Calculated properties

Task: estimate the rev-vdW-DF2//r²SCAN+rVV10 result for the etch step *TaO + *F → TaOF(g) (the Ta is an adatom, and takes F from the terrace) on Ta(110) with 0.8 F per nm² on its terrace (1.23 nm² cell) (remark: not checked against measurements; a higher saddle may lie on the way).
Answer: reverse reaction barrier with the products still adsorbed 0.72 eV and largest cumulative energy rise from any state to a later one on the reaction and desorption pathway 5.43 eV

Q: What does HSE06 on r²SCAN geometries give for heavily carbon-doped AlSb (F-43m, 1.1×10²¹ dopant atoms/cm³ on 6.25% of the antimony sites) (neutral dopants in a periodic supercell, lattice constants fixed at the undoped r2SCAN+rVV10 values, without SOC) (remark: not checked against measurements)?
A: The hole Fermi energy measured down from the top of the valence band is 0.215 eV and the CBM position above E_F is 1.804 eV.

Task: estimate the PBE0-D3(BJ)//ωB97X-D3(BJ) result for the gas-phase protolysis Ni(CH2CHCH2)Cp + PH3 → Ni(PH2)Cp + CH3CHCH2 (remark: the same calculation in ωB97M-V missed its lab check on activation energies).
Answer: enthalpy of activation at 298 K (singlet pathway, from separated reactants) 48.5 kJ/mol

Q: What does r²SCAN+rVV10 on r²SCAN geometries give for Ti_i in amorphous SiO2 (E_F at midgap) (remark: not checked against measurements; a learned potential made the glass)?
A: The energetically favoured charge state is 1 e.

Task: estimate the r²SCAN on r²SCAN+rVV10 geometries result for a C atom (in C3H10NSi; bonded to 3 H and Si; one of 3 alike) of reacted SiMe3(NHSiMe3) (split into C3H9Si (on Si) and C3H10NSi (on Si)) on pristine NiSi(010) in the Pnma setting with b as the smallest lattice parameter (adsorbate coverage of 0.44 per nm²) (remark: the thin slab distorts; the surface is metastable, as it has a lower form; other products may be lower; a charge-transfer final state, so the main line may lie higher).
Answer: Bader charge on C in the core-hole state, including the charge of the hole -1.39 e and Bader electron gain ΔN of the adsorbate in response to core ionization (overestimates the transferred charge) 0.44

Q: What does harmonic transition-state theory on r²SCAN+rVV10//rev-vdW-DF2 give for CH3CH(ads) → CH3C(ads) + H(ads) on Al-terminated NiAl(100) (remark: the same calculation in rev-vdW-DF2 missed its lab check on barriers)?
A: The 200 °C forward rate constant, log10(k/s⁻¹) is -0.5, the 300 °C forward rate constant, log10(k/s⁻¹) is 2.0, the 400 °C forward rate constant, log10(k/s⁻¹) is 3.7 and the base-10 logarithm of the per-site reverse rate constant in s⁻¹ at 300 °C and unit coverages is 0.6.

Q: What does PBEsol ΔSCF on HSE06 geometries give for a Ga atom (bonded to 4 O at 1.85 to 1.93 Å; 2.3 Å from the defect's centre; 1.1 Å into the amorphous InGa3Zn2O8 from the interface) at an O vacancy with added 2 H (charge +4; 0.4 Å into the amorphous Al2O3 from the interface) in a stack of a-Al2O3/a-InGa3Zn2O8 stack (remark: atoms' shifts narrowly missed their lab check; one small model of the interface; includes a wider rearrangement of the stack; an unsure alignment; the passivant doesn't stay bonded at the defect)?
A: The Ga 2p binding energy shift relative to the average inside the defect-free amorphous InGa3Zn2O8 is 1.02 eV, the Ga 2p ΔBE (initial-state part, ref. mean BE inside a-InGa3Zn2O8 without the defect) is 0.99 eV and the Ga 2p final-state shift, referenced to the mean peak position in the interior of the pristine amorphous InGa3Zn2O8 is 0.03 eV.

Q: What does harmonic transition-state theory on r²SCAN+rVV10//rev-vdW-DF2 give for the elementary step CH3CH2OH* → CH3CHOH* + H* on Mo(110) precovered with 2.3 cyclopentadienyl groups per nm² (cell cross-section 1.75 nm^2) (remark: the same calculation in rev-vdW-DF2 missed its lab check on clean surfaces' barriers; any barrier to entering the layer is left out)?
A: The log10(reaction probability per collision from the gas) at 300 °C, site blocking by the layer ignored is -3.2.